First-principles data

## aqueous species Sr(OH)(H2O)7⁺, distorted square antiprismatic, singlet
ωB97M-V/SMD//B3LYP-D4 with no outer waters results
Sr charge in Knizia's intrinsic atomic orbital scheme: 1.80 e
⟨q_IAO⟩ of the H₂O ligands: -0.01 e
IAO partial charge of the OH ligand: -0.72 e
intrinsic atomic orbital (IAO) charge of the most positive hydrogen: 0.426 e